First-principles data

According to transition-state theory on optB88-vdW//r2SCAN+rVV10, the reaction [C4H12NSi]* + Mo(CO)6 → [C4H12NSi]Mo(CO)5* + CO at a full inhibitor layer of bis(dimethylamino)dimethylsilane (bound by SiMe2(NMe2)2 + H* → SiC4H12N* + C2H7N; 1.8 per nm²) on a-Al2O3 slab with 7.2 surface OH per nm² (A = 1.11 nm², P = 10 Pa) (remark: not checked against measurements; an unconfirmed saddle; one patch of a glass that a learned potential made; the slab has a lower form; with estimated vibrations) has a log10(r_net / s⁻¹) per site at 150 °C, competing reactions neglected of -16.0, a log10(r_net / s⁻¹) per site at 250 °C, competing reactions neglected of -13.2 and a log10(r_net / s⁻¹) per site at 350 °C, competing reactions neglected of -11.2.
At the transition-state theory on ωB97M-V//r2SCAN+rVV10 level, the reaction O-[C3H9Si]* + Si2Cl6 → O-Si(SiCl3)Cl2* + [C3H9Si]Cl at a full inhibitor layer of (dimethylamino)trimethylsilane (bound by SiMe3(NMe2) + H* → SiC3H9* + C2H7N; 2.8 per nm²), less one molecule per cell, on a-SiO2 slab with 4.1 surface OH per nm² (A = 1.45 nm², P = 10 Pa) (remark: not checked against measurements; a higher saddle may lie on the way; one patch of a glass that a learned potential made; the slab has a lower form; with estimated vibrations) shows a log10(r_net / s⁻¹) per site at 250 °C, competing reactions neglected of -18.6, a log10(r_net / s⁻¹) per site at 400 °C, competing reactions neglected of -14.7 and a log10(r_net / s⁻¹) per site at 550 °C, competing reactions neglected of -12.3.
At the transition-state theory on rev-vdW-DF2//r2SCAN+rVV10 level, the reaction Ta(NMe2)5 → C10H29N5Ta* + H* (by C-H scission; Ta(NMe2)5 = pentakis(dimethylamido)tantalum) at a full inhibitor layer of acetylacetone (enol) (bound by Hacac → C5H7O2* + ½ H2; 2.5 per nm²), less one molecule per cell, on clean Ru(0001) surface (A = 1.57 nm², P = 10 Pa) (remark: not checked against measurements; a product has no bond to the surface, and might desorb; assumes that the H is carried off; with estimated vibrations) shows a log10(r_net / s⁻¹) per site at 150 °C, competing reactions neglected of -3.4, a log10(r_net / s⁻¹) per site at 250 °C, competing reactions neglected of -4.0 and a log10(r_net / s⁻¹) per site at 350 °C, competing reactions neglected of -4.3.
At the transition-state theory on optB88-vdW//r2SCAN+rVV10 level, the reaction SiH3(NiPr2) → C6H16NSi* + H* (by C-H scission; SiH3(NiPr2) = (diisopropylamino)silane) on clean Cu(111) surface (A = 0.88 nm², P = 10 Pa) (remark: r2SCAN+rVV10 missed its lab check on sticking probabilities; assumes that the H is carried off; with estimated vibrations) shows a log10(r_net / s⁻¹) per site at 150 °C, competing reactions neglected of -5.5, a log10(r_net / s⁻¹) per site at 250 °C, competing reactions neglected of -4.7, a log10(r_net / s⁻¹) per site at 350 °C, competing reactions neglected of -4.1 and a log10(r_net / s⁻¹) per site at 450 °C, competing reactions neglected of -3.6.
According to transition-state theory on rev-vdW-DF2//r2SCAN+rVV10, the reaction AcOH → OAc* + H* (by O-H scission; AcOH = acetic acid) on a-WO3 with 4.1 OH/nm² (W native oxide model) (A = 1.46 nm², P = 10 Pa) (remark: this method missed its lab check on sticking probabilities; a higher saddle may lie on the way; an unconfirmed saddle; one patch of a glass that a learned potential made; the product can fall back, so it assumes a further step that takes 1 s; with estimated vibrations) has a log10(r_net / s⁻¹) per site at 150 °C, competing reactions neglected of -4.9, a log10(r_net / s⁻¹) per site at 250 °C, competing reactions neglected of -6.4, a log10(r_net / s⁻¹) per site at 350 °C, competing reactions neglected of -7.4 and a log10(r_net / s⁻¹) per site at 450 °C, competing reactions neglected of -8.1.
At the transition-state theory on rev-vdW-DF2//r2SCAN+rVV10 level, the reaction pyrrole → NC4H4* + H* (by N-H scission, with the H going to the surface's N) on bare TiN(100) (1.16 nm² cell, gas at 10 Pa) (remark: this method missed its lab check on sticking probabilities; the product can fall back, so it assumes a further step that takes 1 s) shows a log10(r_net / s⁻¹) per site at 150 °C, competing reactions neglected of -8.7, a log10(r_net / s⁻¹) per site at 250 °C, competing reactions neglected of -9.4, a log10(r_net / s⁻¹) per site at 350 °C, competing reactions neglected of -9.9 and a log10(r_net / s⁻¹) per site at 450 °C, competing reactions neglected of -10.2.
At the transition-state theory on optB88-vdW//r2SCAN+rVV10 level, the reaction RuCp2 → Ru(C5H5)* + C5H5* (RuCp2 = bis(cyclopentadienyl)ruthenium) on amorphous HfO2 with 6.7 OH per nm² (1.19 nm² cell, gas at 10 Pa) (remark: r2SCAN+rVV10 missed its lab check on sticking probabilities; a higher saddle may lie on the way; a lower path may exist; crowded by its periodic images; one patch of a glass that a learned potential made; the product can fall back, so it assumes a further step that takes 1 s; the saddle covers only part of the step; the saddle may be that of another motion; with estimated vibrations) shows a log10(r_net / s⁻¹) per site at 150 °C, competing reactions neglected of -24.1, a log10(r_net / s⁻¹) per site at 250 °C, competing reactions neglected of -21.8, a log10(r_net / s⁻¹) per site at 350 °C, competing reactions neglected of -20.5 and a log10(r_net / s⁻¹) per site at 450 °C, competing reactions neglected of -19.6.
According to transition-state theory on optB88-vdW//r2SCAN+rVV10, the reaction HfCp(NMe2)3 → Hf(C5H5)(NMe2)2* + NMe2* (HfCp(NMe2)3 = (cyclopentadienyl)tris(dimethylamido)hafnium) at a full inhibitor layer of pyridine (bound by pyridine → C5H4N* + ½ H2; 4.7 per nm²) on clean W(110) surface (A = 1.48 nm², P = 10 Pa) (remark: not checked against measurements; from a constrained structure, not a true saddle; the final products' energy is unknown; with estimated vibrations) has a log10(r_net / s⁻¹) per site at 150 °C, competing reactions neglected of -66.6, a log10(r_net / s⁻¹) per site at 250 °C, competing reactions neglected of -55.2 and a log10(r_net / s⁻¹) per site at 350 °C, competing reactions neglected of -47.5.
According to transition-state theory on ωB97M-V//r2SCAN+rVV10, the reaction Mo(NtBu)2(NMe2)2 → MoC12H30N4* (in which the surface's N-Si bond parts; Mo(NtBu)2(NMe2)2 = bis(tert-butylimido)bis(dimethylamido)molybdenum) on a-Si3N4 with 4.3 NH2/nm² and 4.3 NH/nm² (A = 2.33 nm², P = 10 Pa) (remark: r2SCAN+rVV10 missed its lab check on sticking probabilities; its edge-sharing tetrahedra may be unusually reactive; one patch of a glass that a learned potential made; other bonds change too; the slab has a lower form; with estimated vibrations) has a log10(r_net / s⁻¹) per site at 150 °C, competing reactions neglected of -7.4, a log10(r_net / s⁻¹) per site at 250 °C, competing reactions neglected of -7.0, a log10(r_net / s⁻¹) per site at 350 °C, competing reactions neglected of -6.7 and a log10(r_net / s⁻¹) per site at 450 °C, competing reactions neglected of -6.5.
According to transition-state theory on optB88-vdW//r2SCAN+rVV10, the reaction [C4H7O]* + MoOCl4 → Cl* + [C4H7O]MoOCl3* at a full inhibitor layer of butanal (bound by butanal → C4H7O* + ½ H2; 5.9 per nm²) on clean Mo(110) surface (A = 1.54 nm², P = 10 Pa) (remark: not checked against measurements; each molecule is taken to wait as the bound ion; no saddle was found; the adsorbed precursor is ionized, so this holds only at about one per cell; the product can fall back, so it assumes a further step that takes 1 s; the products lie above the transition state; with estimated vibrations) has a log10(r_net / s⁻¹) per site at 250 °C, competing reactions neglected of -21.8, a log10(r_net / s⁻¹) per site at 400 °C, competing reactions neglected of -17.2 and a log10(r_net / s⁻¹) per site at 550 °C, competing reactions neglected of -15.9.